Computed values

TASK gives V_Ge near the SiO2/Si0.75Ge0.25(001) interface with Si0.75Ge0.25 coherently strained to Si (6.3 Å into the Si0.75Ge0.25 from interface 1, at a site bonded to 1 Ge + 3 Si) (remark: one site in one model; a nearby site is lower; a lower state of another sort isn't counted; not converged with the cell's size; the same calculation in HSE06 missed its lab check) a thermodynamic charge transition level ε(-1/-2) referenced to the Si0.75Ge0.25 valence band maximum of 0.60 eV.